Simulation summary

According to PBEsol, galena (PbS) (Fm-3m) (initial space group Pmmn) has a density of 7.729 g/cm³, a mean distance to the nearest neighbour of 2.951 Å, a lattice constant a of 5.902 Å and a shortest distance from Pb to another atom of 2.951 Å. Measurements on PbS (Fm-3m) find a density of 7.5 g/cm³ (300 K) and a = 5.936 Å (halite, 298 K).
According to PBEsol, rhombohedral perovskite LaGaO3 has a density of 7.282 g/cm³, a mean distance to the nearest neighbour of 2.060 Å, a lattice constant a of 5.526 Å, a lattice constant c of 13.28 Å and a mean distance from the Ga site to its 6 nearest neighbours of 1.975 Å. Measurements on it find a = 5.543, c = 13.437 Å (trigonal). Measurements on LaGaO3 (perovskite, Pnma) find a density of 7.208 g/cm³ (from unit-cell volume).
At the r2SCAN level, InGa2PBi2 (I-4m2) shows a density of 6.576 g/cm³, a mean distance to the nearest neighbour of 2.628 Å, a lattice constant a of 4.341 Å, a lattice constant c of 18.85 Å and a mean distance from the Bi site to its 4 nearest neighbours of 2.780 Å.
According to PBEsol, Zr2TaC2N (P-3m1) has a density of 9.431 g/cm³, a mean distance to the nearest neighbour of 2.265 Å, a lattice constant a of 3.221 Å, a lattice constant c of 7.867 Å and a mean distance from the Zr site to its 6 nearest neighbours of 2.293 Å.
According to PBEsol, half-Heusler TiNiGe has a density of 6.807 g/cm³, a mean distance to the nearest neighbour of 2.421 Å, a lattice constant a of 5.592 Å and a mean distance from the Ge site to its 4 nearest neighbours of 2.421 Å. Measurements on TiNiGe (NiTiSi type, Pnma) find a density of 7.11 g/cm³ (293 K, X-ray density, X-ray diffraction).
At the PBEsol level, ordered Mg0.5Zn0.5F2 (I41md) shows a density of 4.064 g/cm³, a mean distance to the nearest neighbour of 2.000 Å, a lattice constant a of 6.610 Å, a lattice constant c of 6.197 Å, a mean distance from Mg to its 6 nearest neighbours of 1.997 Å and a mean distance from Zn to its 6 nearest neighbours of 2.037 Å.
According to PBEsol, ordered FeSe0.5S1.5 (Pm) has a density of 5.772 g/cm³, a mean distance to the nearest neighbour of 2.218 Å, a mean distance from S to its 4 nearest neighbours of 2.254 Å and a mean distance from Se to its 4 nearest neighbours of 2.306 Å.
According to r2SCAN, ScAgS2 (P3m1) has a density of 4.309 g/cm³, a mean distance to the nearest neighbour of 2.510 Å, a lattice constant a of 3.783 Å, a lattice constant c of 6.744 Å and a mean distance from the Ag site to its 4 nearest neighbours of 2.598 Å.
At the PBEsol level, cubic diamond (C) (under uniaxial strain of -0.8% in the [001] direction) shows a density of 3.568 g/cm³, a mean distance to the nearest neighbour of 1.537 Å, a shortest distance from C to its first shell of neighbours of 1.537 Å, a longest distance from C to its first shell of neighbours of 1.537 Å and a mean transverse strain of 0.097 %. When unstrained C (diamond, Fd-3m) is measured, the density is 3.513 g/cm³ (theoretical density).
According to PBEsol, LiBGeSe4 (I-4) has a density of 4.356 g/cm³, a mean distance to the nearest neighbour of 2.176 Å, a lattice constant a of 5.815 Å, a lattice constant c of 9.160 Å and a mean distance from the Se site to its first shell of neighbours of 2.059 Å.
According to PBEsol, YAu2Sn (Fm-3m) has a density of 12.03 g/cm³, a mean distance to the nearest neighbour of 2.999 Å, a lattice constant a of 6.926 Å and a mean distance from the Au site to its 8 nearest neighbours of 2.999 Å.
According to PBEsol, WRhCo2 (P4/mmm) has a density of 13.81 g/cm³, a mean distance to the nearest neighbour of 2.570 Å, a lattice constant a of 3.683 Å, a lattice constant c of 3.587 Å and a mean distance from the W site to its 12 nearest neighbours of 2.581 Å.
According to PBEsol, MgPbSe2 (R-3m) has a density of 6.652 g/cm³, a mean distance to the nearest neighbour of 2.836 Å, a lattice constant a of 4.073 Å, a lattice constant c of 20.30 Å and a mean distance from the Pb site to its 6 nearest neighbours of 3.036 Å.
According to PBEsol, ZrNb2C (P63/mmc) has a density of 7.515 g/cm³, a mean distance to the nearest neighbour of 2.408 Å, a lattice constant a of 3.106 Å, a lattice constant c of 15.29 Å and a mean distance from the Zr site to its 12 nearest neighbours of 3.128 Å.
At the PBE+D3(BJ) level, SnO2 (P-3m1) shows a density of 6.130 g/cm³, a mean distance to the nearest neighbour of 2.113 Å, a lattice constant a of 3.216 Å, a lattice constant c of 4.557 Å and a mean distance from the O site to its 3 nearest neighbours of 2.113 Å. In experiments on SnO2 (P42/mnm), the density is 6.99 g/cm³.
According to r2SCAN, Hg2S (Pn-3m) has a density of 6.456 g/cm³, a mean distance to the nearest neighbour of 2.625 Å, a lattice constant a of 6.063 Å and a mean distance from the Hg site to its 2 nearest neighbours of 2.625 Å.